Fe3Ti3Ge2Si [P-62m, no. 189] by r2SCAN => electronic DOS at the Fermi energy 0.50 per eV per atom
RuSi [C2/m] by r2SCAN => electronic DOS at the Fermi energy 0.44 per eV per atom
AlHf4C2Sb [P-6m2, no. 187] by r2SCAN => electronic DOS at the Fermi energy 0.28 per eV per atom
DyMn4Al8 [I4/mmm] by r2SCAN => electronic DOS at the Fermi energy 0.30 per eV per atom
B2 CdEr by r2SCAN => electronic DOS at the Fermi energy 0.74 per eV per atom
ZnNi6Cr [P4/mmm, no. 123] by r2SCAN => electronic DOS at the Fermi energy 0.90 per eV per atom
IrNb14Ta [Cmmm, no. 65] by r2SCAN => electronic DOS at the Fermi energy 1.13 per eV per atom
Ta4AgSe6S2 [C2/m, no. 12] by r2SCAN+rVV10 => electronic DOS at the Fermi energy 0.34 per eV per atom
SnInCo [F-43m, no. 216] by r2SCAN => electronic DOS at the Fermi energy 0.66 per eV per atom
ζ-Fe2N-type divanadium carbide by r2SCAN => electronic DOS at the Fermi energy 0.46 per eV per atom
Zn3Pt2La2 [C2/m, no. 12] by r2SCAN => electronic DOS at the Fermi energy 0.45 per eV per atom
ScHf3Si4 [Pm] by r2SCAN => electronic DOS at the Fermi energy 0.41 per eV per atom
BaRh2Sn3 [Cmcm] by r2SCAN => electronic DOS at the Fermi energy 0.38 per eV per atom
Zn4NiLa5 [P4/mmm, no. 123] by r2SCAN => electronic DOS at the Fermi energy 0.86 per eV per atom
Sn2GaIn4 [R-3m, no. 166] by r2SCAN => electronic DOS at the Fermi energy 0.45 per eV per atom
RuY4Se3 [Cmmm, no. 65] by r2SCAN => electronic DOS at the Fermi energy 0.53 per eV per atom
RuCo4Nb [F-43m, no. 216] by r2SCAN => electronic DOS at the Fermi energy 0.71 per eV per atom
Ti5Ir6Al [Immm] by r2SCAN => electronic DOS at the Fermi energy 0.52 per eV per atom
GaCu6Y2 [P-3m1, no. 164] by r2SCAN => electronic DOS at the Fermi energy 0.42 per eV per atom
NiLa3Ge3 [C2/m, no. 12] by r2SCAN => electronic DOS at the Fermi energy 0.50 per eV per atom
BiSn12In16 [Cm, no. 8] by r2SCAN => electronic DOS at the Fermi energy 0.42 per eV per atom
Al6Ag6Y [Immm, no. 71] by r2SCAN => electronic DOS at the Fermi energy 0.27 per eV per atom
SnPd4Sr2As3 [P-4m2, no. 115] by r2SCAN => electronic DOS at the Fermi energy 0.56 per eV per atom
Sr2Au4Ga3Sb [P-4m2] by r2SCAN => electronic DOS at the Fermi energy 0.43 per eV per atom
VY3B7 [Cmcm, no. 63] by r2SCAN => electronic DOS at the Fermi energy 0.27 per eV per atom
Ga3PdTa2 [P6_3/mmc, no. 194] by r2SCAN => electronic DOS at the Fermi energy 0.32 per eV per atom
Nb3WMo4 [P4/mmm] by r2SCAN => electronic DOS at the Fermi energy 0.52 per eV per atom
Ga12Zn5Cu2 [C2/m, no. 12] by r2SCAN => electronic DOS at the Fermi energy 0.27 per eV per atom
thiospinel CoNi2S4 [Fd-3m, no. 227] by r2SCAN => electronic DOS at the Fermi energy 0.39 per eV per atom
GaPtDy [Pnma, no. 62] by r2SCAN => electronic DOS at the Fermi energy 0.49 per eV per atom
Zn3Ni2Hf [P6/mmm, no. 191] by r2SCAN => electronic DOS at the Fermi energy 0.69 per eV per atom
Au2PdMg3La3 [P-62m, no. 189] by r2SCAN => electronic DOS at the Fermi energy 0.81 per eV per atom